DFT results

## LaHO [P4/nmm]
r2SCAN results
Vzz at the O nucleus: -0.43 ×10²¹ V/m²
O-site field-gradient asymmetry parameter: 0.20
magnitude of e²qQ/h at the O site: 0.264 MHz
frequency of the uppermost O NQR line: 0.078 MHz
Vzz at the H nucleus: -0.066 ×10²¹ V/m²
H-site field-gradient asymmetry parameter: 0.39

## Li8PtO6 [R-3]
r2SCAN results
avg. Bader vol. (Li): 2.8 Å³
avg. Bader vol. (Pt): 12.8 Å³
avg. Bader vol. (O): 15.0 Å³

## PdNi8Y3 [R3m]
r2SCAN with spin–orbit coupling results
orbital moment per Pd atom (M ∥ c): 0.004 Bohr magnetons
palladium orbital moment m_orb for S ∥ a: 0.005 Bohr magnetons

## Pd9MgSb2 [P4/mmm]
r2SCAN results
interband ε2 at 3 eV: 12
interband ε2 at 5 eV: 6.0

## CaNiCuP2 [I-4m2]
r2SCAN results
DOS at EF: 0.25 per eV per atom

## Zr2CeK3Se6 [C2/m]
r2SCAN+rVV10 results
distance between the nearest zirconium and selenium atoms: 2.74 angstrom
distance between the nearest cerium and selenium atoms: 2.93 angstrom
distance between the nearest potassium and selenium atoms: 3.15 angstrom

## Mo2FeRbO8 [P-3]
r2SCAN+U results
ΔE_hull: 0.0 meV/atom
crystallographic density Dx: 3.72 g/cm3

## IrVNb2 [Ama2]
r2SCAN results
Vzz at the V nucleus: 0.72 ×10²¹ V/m²
V-site field-gradient asymmetry parameter: 0.72
magnitude of e²qQ/h at the V site: 0.900 MHz
frequency of the uppermost V NQR line: 0.182 MHz

## Pd2Co2Zr5 [Cmce]
r2SCAN results
V/N: 18.4 Å3/atom

## ordered Hg0.25Cd0.75Se [P-43m]
r2SCAN+rVV10 results
bulk/shear modulus ratio: 3.85
vl: 3.41 km/s
transverse acoustic velocity: 1.50 km/s
Debye sound velocity vD: 1.69 km/s
θD: 165 K
minimum phonon thermal conductivity: 0.38 W/(m K)

## Ni3GeAs [Pmmn]
r2SCAN results
ρλ product along the least favorable axis: 17.6 ×10⁻¹⁶ Ω m²

## Zr2Hf2Mg3 [Cmmm]
r2SCAN results
5d-projected local density of states at the Fermi level per eV per hafnium atom: 0.50
4d-projected local density of states at the Fermi level per eV per zirconium atom: 0.45

## Y6AsO12 [R-3]
r2SCAN results
net magnetization: 0.05 μ_B/atom

## SbPF6 [Pm]
r2SCAN+rVV10 shifted to the HSE06 gap results
photon energy at which the direct absorption coefficient reaches 1 μm⁻¹: 6.47 eV
calculated onset–gap separation (E_onset − E_gap): 0.31 eV
photon energy at which the direct absorption coefficient reaches 10 μm⁻¹: 6.61 eV
α_dir(589 nm): 0.00 per μm
maximum theoretical PV efficiency for a 0.5-micrometer-thick absorber (direct absorption only): 0.0 %

## PdPtCu3 [C2/m]
r2SCAN results
unscreened Drude plasma energy: 5.64 eV
minimum unscreened plasma energy over polarizations: 5.15 eV
−Re(ε)/Im(ε) at a wavelength of 633 nm: 0.59
solar absorptance of an opaque sample: 32 %
T_lum (film thickness 10 nm): 24 %
hyperbolic window width: 0.00 eV

## In3Pt2Ba [C2/m]
r2SCAN results
Drude plasma energy ħΩ_p: 3.50 eV
RMS Fermi velocity: 5.53 ×10⁵ m/s
electrical resistivity times electron MFP: 23.4 ×10⁻¹⁶ Ω m²
minimum plasma energy ħω_p: 2.04 eV
highest plasma frequency ωp in any direction: 4.88 eV
ρλ product along the best axis: 12.5 ×10⁻¹⁶ Ω m²